Calculated properties

- Zn2SSe in P3m1, trigonal, (11-20) surface plane, 7.9 Å thick: GGA-PBE surface formation energy 0.28 J/m2
- KAg2AsO4 in I-42m, tetragonal, (100) surface plane, 5.9 Å thick: SevenNet-0 (machine-learned potential) surface formation energy 0.25 J/m2